Simulation summary

At the r2SCAN level, an Os substitutional on Ti in rutile (titanium dioxide) (charge +4, atom: Ti with 6 O at 1.87 to 2.13 Å, 3.7 Å from the defect) shows a net Bader charge on Ti in the ground state of 2.34 e and a shift in the QTAIM atomic charge of Ti from its value in the defect-free crystal of 0.00 e.
At the r2SCAN on r2SCAN+rVV10 geometries level, a surface Ti atom (bonded to 5 N, and to Cl of the adsorbate; 0.1 Å below the adsorbate-free surface's top heavy atom; one of 3 alike) beside reacted PCl3 (split into Cl2P (on Ti) and Cl (on Ti)) on bare TiN(100) (coverage 0.86 per nm²) (remark: other products may be lower) shows a net Bader charge of the titanium atom in the ground state of 1.87 e, an atoms-in-molecules (AIM) charge on Ti with the core vacancy present and its charge counted of 1.49 e and a range (max − min) of Ti 2p3/2 shifts over like atoms in the initial-state approximation of 0.32 eV.